Simulation summary

- W4Te5S3 (space group Cm, No. 8): rVV10 volume 24 A^3/atom
- Ga5InP4Sb2 (space group Pmm2, No. 25): PET-OMat-S (machine-learned potential) volume 25 A^3/atom
- Fe6C3N2 (space group R-3m, No. 166): PET-OMat-S (machine-learned potential) volume 9 A^3/atom
- In2GaAlN4 (space group Amm2): GGA-PBEsol volume 13 A^3/atom
- CsNbCl6 (space group F-43m, No. 216): r²SCAN volume 35 A^3/atom
- SiGe7 (space group P-4m2, No. 115), pressurized to 4.5 GPa: r²SCAN volume 21 A^3/atom
- BaCa4Te3Se2 (space group Cm, No. 8): PET-OMat-S (machine-learned potential) volume 32 A^3/atom
- NbMo2S3Se3 (space group P3m1, No. 156), uniaxially strained by -1% along [1-100]: r²SCAN+D3(BJ) volume 19 A^3/atom